First-principles data

Q: What does PBE0-D3(BJ) give for the gas-phase reaction Si(OtBu)4 → Si(OtBu)3 + OtBu?
A: The length of the Si-O bond to the dissociating ligand before dissociation is 1.625 Å, the total WMBO to the leaving ligand is 0.78, the relaxed stretching force constant of the bond being broken is 480 N/m, the Σq_Bader over the atoms of the leaving ligand, reactant state is -0.82 e and the vertical bond dissociation energy, electronic energy only is 524 kJ mol⁻¹.

Q: What does PBE0-D3(BJ) give for the gas-phase reaction Si(NMe2)(OMe)3 → Si(NMe2)(OMe)2 + OMe?
A: The length of the Si-O bond to the dissociating ligand before dissociation is 1.637 Å, the total WMBO to the leaving ligand is 0.75, the relaxed stretching force constant of the bond being broken is 466 N/m, the Σq_Bader over the atoms of the leaving ligand, reactant state is -0.83 e and the vertical bond dissociation energy, electronic energy only is 510 kJ mol⁻¹.

Q: What does PBE0-D3(BJ) give for the gas-phase reaction SiCl3(OSiH3) → SiCl3 + OSiH3?
A: The length of the Si-O bond to the dissociating ligand before dissociation is 1.598 Å, the total WMBO to the leaving ligand is 0.80, the relaxed stretching force constant of the bond being broken is 537 N/m, the Σq_Bader over the atoms of the leaving ligand, reactant state is -0.81 e and the vertical bond dissociation energy, electronic energy only is 547 kJ mol⁻¹.

Task: estimate the PBE0-D3(BJ) result for the gas-phase reaction Si(OMe)3(OSiMe3) → Si(OMe)3 + OSiMe3.
Answer: length of the Si-O bond to the dissociating ligand before dissociation 1.612 Å, total WMBO to the leaving ligand 0.79, relaxed stretching force constant of the bond being broken 525 N/m, Σq_Bader over the atoms of the leaving ligand, reactant state -0.81 e and vertical bond dissociation energy, electronic energy only 592 kJ mol⁻¹

Q: What does PBE0-D3(BJ) give for the gas-phase reaction Si(OMe)3(OPh) → Si(OMe)3 + OPh?
A: The length of the Si-O bond to the dissociating ligand before dissociation is 1.636 Å, the total WMBO to the leaving ligand is 0.73, the relaxed stretching force constant of the bond being broken is 457 N/m, the Σq_Bader over the atoms of the leaving ligand, reactant state is -0.83 e and the vertical bond dissociation energy, electronic energy only is 471 kJ mol⁻¹.

Task: estimate the PBE0-D3(BJ) result for the gas-phase reaction SiCl2(OMe2) → SiCl2 + Me2O.
Answer: length of the Si-O bond to the dissociating ligand before dissociation 2.028 Å, total WMBO to the leaving ligand 0.40, relaxed stretching force constant of the bond being broken 59 N/m, Σq_Bader over the atoms of the leaving ligand, reactant state 0.00 e and vertical bond dissociation energy, electronic energy only 82 kJ mol⁻¹

Task: estimate the PBE0-D3(BJ) result for the gas-phase reaction SiF3(OSiMe3) → SiF3 + OSiMe3.
Answer: length of the Si-O bond to the dissociating ligand before dissociation 1.580 Å, total WMBO to the leaving ligand 0.86, relaxed stretching force constant of the bond being broken 608 N/m, Σq_Bader over the atoms of the leaving ligand, reactant state -0.79 e and vertical bond dissociation energy, electronic energy only 597 kJ mol⁻¹

Q: What does PBE0-D3(BJ) give for the gas-phase reaction Si(OH)(OMe)3 → Si(OH)(OMe)2 + OMe?
A: The length of the Si-O bond to the dissociating ligand before dissociation is 1.625 Å, the total WMBO to the leaving ligand is 0.77, the relaxed stretching force constant of the bond being broken is 497 N/m, the Σq_Bader over the atoms of the leaving ligand, reactant state is -0.82 e and the vertical bond dissociation energy, electronic energy only is 514 kJ mol⁻¹.

Task: estimate the PBE0-D3(BJ) result for the gas-phase reaction Si(NMe2)3(OPh) → Si(NMe2)3 + OPh.
Answer: length of the Si-O bond to the dissociating ligand before dissociation 1.666 Å, total WMBO to the leaving ligand 0.68, relaxed stretching force constant of the bond being broken 388 N/m, Σq_Bader over the atoms of the leaving ligand, reactant state -0.84 e and vertical bond dissociation energy, electronic energy only 463 kJ mol⁻¹

Task: estimate the PBE0-D3(BJ) result for the gas-phase reaction SiCl4(OH2) → SiCl4 + H2O (remark: a ligand is only loosely held).
Answer: length of the Si-O bond to the dissociating ligand before dissociation 3.610 Å, total WMBO to the leaving ligand 0.00, Σq_Bader over the atoms of the leaving ligand, reactant state 0.00 e and vertical bond dissociation energy, electronic energy only 9 kJ mol⁻¹

Task: estimate the PBE0-D3(BJ) result for the gas-phase reaction SiF3(dmae) → SiF3 + dmae (dmae: 2-dimethylaminoethoxo).
Answer: length of the Si-O bond to the dissociating ligand before dissociation 1.640 Å, length of the Si-N bond to the dissociating ligand before dissociation 2.206 Å, total WMBO to the leaving ligand 1.07, Σq_Bader over the atoms of the leaving ligand, reactant state -0.73 e and vertical bond dissociation energy, electronic energy only 589 kJ mol⁻¹